Formula; System; Functional; Remark; Result
Ga vacancy near the interface between SiO2 and GaN(1-100); 4.3 Å into the GaN from interface 2, at a site bonded to 4 N; DFT-HSE06; "one site in one model; the defect moves or rebonds away from this site; this method missed its lab check"; effective correlation energy U (negative for negative-U behavior), charge state 0 0.46 eV
Si vacancy near the SiO2/Si0.75Ge0.25(110) interface (Si0.75Ge0.25 strained to Si); 8.7 Å into the Si0.75Ge0.25 from interface 1, at a site bonded to 4 Si; TASK; "one site in one model; a nearby site is lower; a lower state of another sort isn't counted; the same calculation in HSE06 missed its lab check"; effective correlation energy U (negative for negative-U behavior), charge state -1 0.04 eV
Ga vacancy near the interface between Al2SiO5 and GaN(0001); 6.1 Å into the GaN from interface 1, the Ga face, (0001), of GaN against Al2SiO5, at a site bonded to 4 N; DFT-r2SCAN; "one site in one model; the defect moves or rebonds away from this site; not converged with the cell's size; a broken-symmetry spin state; the same calculation in HSE06 missed its lab check"; effective correlation energy U (negative for negative-U behavior), charge state +2 0.19 eV
V_Ge near the SiO2/Ge(001) interface; 2.0 Å into the Ge from interface 1, at a site bonded to 4 Ge; TASK; "one site in one model; not converged with the cell's size; the same calculation in HSE06 missed its lab check"; "effective correlation energy U (negative for negative-U behavior), charge state -1 0.26 eV; effective correlation energy U (negative for negative-U behavior), charge state -2 0.86 eV; effective correlation energy U (negative for negative-U behavior), charge state -3 0.19 eV"
O_i near the a-HfO2/1L-WSe2 interface; 0.2 Å into the monolayer WSe2 from interface 1, bonded to 1 Hf + 1 Se at charge 0, bonded to 3 Hf at charge -2; r2SCAN+rVV10; "one site in one model; the defect moves or rebonds away from this site; not converged with the cell's size; its depth differs with its charge; the same calculation in HSE06 missed its lab check"; effective correlation energy U (negative for negative-U behavior), charge state -1 -2.52 eV
P_In near the Al2O3/In-terminated InP(001) interface; 0.4 Å into the InP from interface 1, the upper cation-terminated (001) face of InP against Al2O3, at a site bonded to 3 O + 2 P; HISS; "one site in one model; includes a wider rearrangement of the stack; a charge may be bound only by the small cell; the same calculation in HSE06 missed its lab check"; effective correlation energy U (negative for negative-U behavior), charge state +1 -1.35 eV
W on Ga's site near the interface of amorphous HfO2 on amorphous InGa3Zn2O8; 0.9 Å into the amorphous InGa3Zn2O8 from interface 2, at a site bonded to 4 O; HISS; "one site in one model; a charge may be bound only by the small cell"; effective correlation energy U (negative for negative-U behavior), charge state 0 1.27 eV
As monovacancy near the interface of HfO2-capped, Ga-terminated GaAs(001); 1.8 Å into the GaAs from interface 1, the upper cation-terminated (001) face of GaAs against HfO2, at a site bonded to 4 Ga; DFT-HSE06; "one site in one model; the defect moves or rebonds away from this site; includes a wider rearrangement of the stack; not converged with the cell's size; this method missed its lab check"; "effective correlation energy U (negative for negative-U behavior), charge state -2 -1.17 eV; effective correlation energy U (negative for negative-U behavior), charge state -3 1.72 eV"
C interstitial near the interface of SiO2 on both c-plane faces of 4H-SiC (model no. 3); 3.6 Å into the 4H-SiC from interface 2, the C face, (000-1), of 4H-SiC against SiO2, bonded to 1 C + 3 Si at charge +2, bonded to 1 C + 3 Si at charge -2; TASK; "one site in one model; includes a wider rearrangement of the stack; its depth differs with its charge; the same calculation in HSE06 missed its lab check"; effective correlation energy U (negative for negative-U behavior), charge state 0 0.25 eV
interstitial H near the a-La2O3/a-HfO2 interface; 6.3 Å into the amorphous La2O3 from interface 2, bonded to 1 O at charge +1, bonded to 4 La at charge -1; DFT-HSE06; "one site in one model; the H stays a proton, with its electrons on the stack's own atoms; its depth differs with its charge; this method missed its lab check"; effective correlation energy U (negative for negative-U behavior), charge state 0 -1.81 eV
interstitial H near the interface of Al2O3 on In0.5Ga0.5As(110); 0.1 Å into the amorphous Al2O3 from interface 2, the lower (110) face of In0.5Ga0.5As against Al2O3, bonded to 1 As at charge +1, bonded to 1 As at charge -1; DFT-r2SCAN; "one site in one model; not converged with the cell's size; the same calculation in HSE06 missed its lab check"; effective correlation energy U (negative for negative-U behavior), charge state 0 -1.74 eV
interstitial H near the interfaces of the Si(001)/SiO2/ZrO2 stack; 2.1 Å into the amorphous SiO2 from interface 2, the first interface of SiO2 with ZrO2, bonded to 1 O at charge +1, bonded to 1 Zr at charge -1; DFT-HSE06; "one site in one model; this method missed its lab check"; effective correlation energy U (negative for negative-U behavior), charge state 0 -4.26 eV
Ga vacancy near the interface between HfO2 and GaN(0001); 6.1 Å into the GaN from interface 1, the Ga face, (0001), of GaN against HfO2, at a site bonded to 4 N; DFT-r2SCAN; "one site in one model; not converged with the cell's size; the same calculation in HSE06 missed its lab check"; effective correlation energy U (negative for negative-U behavior), charge state -2 0.07 eV
O vacancy near the interface of a Hf0.5Zr0.5O2 and SiO2 bilayer on Si(001), Hf0.5Zr0.5O2 outermost; 1.7 Å into the amorphous Hf0.5Zr0.5O2 from interface 2, the first interface of SiO2 with Hf0.5Zr0.5O2, at a site bonded to 3 Hf; TASK; "one site in one model; not converged with the cell's size; a lower structure may be missing; the same calculation in HSE06 missed its lab check"; effective correlation energy U (negative for negative-U behavior), charge state +1 0.03 eV
interstitial O in amorphous In-Ga-Zn oxide (In:Ga:Zn = 4:1:1); at a site where it rests at charge 0 as a peroxide ion, with O bonded to Zn at 2.08 Å, In at 2.16 Å, and O bonded to In at 2.18 Å, In at 2.31 Å, Zn at 2.36 Å; DFT-HSE06; "a learned potential made the glass; not checked against measurements, and a related check on crystals missed; a single hole may be bound too weakly; one site in one model"; U_eff -1.02 eV
interstitial O near the a-Al2O3/a-In3GaZn2O8 interface; 1.5 Å into the amorphous Al2O3 from interface 2, bonded to 2 O at charge +2, bonded to 2 Al + 1 Ga at charge -2; HISS; "one site in one model; not converged with the cell's size; its depth differs with its charge; the same calculation in HSE06 missed its lab check"; effective correlation energy U (negative for negative-U behavior), charge state +1 0.56 eV
interstitial H near the interface of SiO2 on relaxed Si0.25Ge0.75(001); 1.8 Å into the Si0.25Ge0.75 from interface 2, bonded to 1 Ge + 1 Si at charge +1, bonded to 1 Si at charge -1; TASK; "one site in one model; the same calculation in HSE06 missed its lab check"; effective correlation energy U (negative for negative-U behavior), charge state 0 -0.04 eV
N_O near the a-HfO2/a-InGaZn4O7 interface; 4.0 Å into the amorphous InGaZn4O7 from interface 2, at a site bonded to 1 Ga + 2 Zn; TASK; "one site in one model; not converged with the cell's size; the same calculation in HSE06 missed its lab check"; "effective correlation energy U (negative for negative-U behavior), charge state +2 0.52 eV; effective correlation energy U (negative for negative-U behavior), charge state +1 -0.51 eV; effective correlation energy U (negative for negative-U behavior), charge state 0 0.75 eV"
an N vacancy near the interface of Si2N2O on Si(001); 4.3 Å into the amorphous Si2N2O from interface 1, at a site bonded to 3 Si; HISS; "one site in one model; the same calculation in HSE06 missed its lab check"; effective correlation energy U (negative for negative-U behavior), charge state 0 0.84 eV
V_Si near the HfO2/Si(001) interface; 4.6 Å into the Si from interface 2, the lower (001) face of Si against HfO2, at a site bonded to 4 Si; TASK; "one site in one model; the same calculation in HSE06 missed its lab check"; effective correlation energy U (negative for negative-U behavior), charge state +1 -0.24 eV
interstitial In near the a-SiO2/a-InGaZnO4 interface (model 2); 0.6 Å into the amorphous SiO2 from interface 1, bonded to 6 O at charge +3, bonded to 6 O at charge +1; HISS; "one site in one model; includes a wider rearrangement of the stack; not converged with the cell's size; the same calculation in HSE06 missed its lab check"; effective correlation energy U (negative for negative-U behavior), charge state +2 -1.34 eV
a Ga vacancy near the interface of pseudomorphic Al0.5Ga0.5N on GaN(0001); 4.2 Å into the GaN from interface 2, the N face, (000-1), of GaN against Al0.5Ga0.5N, at a site bonded to 4 N; TASK; "one site in one model; the same calculation in HSE06 missed its lab check"; "effective correlation energy U (negative for negative-U behavior), charge state -1 0.45 eV; effective correlation energy U (negative for negative-U behavior), charge state -2 0.44 eV"
interstitial O near the interfaces of the Si(110)/SiO2/HfO2 stack; 0.7 Å into the amorphous SiO2 from interface 1, the upper (110) face of Si against SiO2, bonded to 2 Si at charge 0, bonded to 2 Si at charge -2; DFT-r2SCAN; "one site in one model; its rebonding leaves an atom further out short of a bond; the defect moves or rebonds away from this site; its depth differs with its charge; the same calculation in HSE06 missed its lab check"; effective correlation energy U (negative for negative-U behavior), charge state -1 -2.80 eV
O_i in a-In-Ga-Zn-O (In:Ga:Zn = 2:3:1); at a site where it rests at charge 0 as a peroxide ion, with O bonded to Ga at 1.97 Å, In at 2.33 Å, In at 2.57 Å, and O bonded to In at 2.28 Å, In at 2.43 Å; HSE06 (relaxed in HSE06); "a learned potential made the glass; not checked against measurements, and a related check on crystals missed; one site in one model"; U_eff -0.63 eV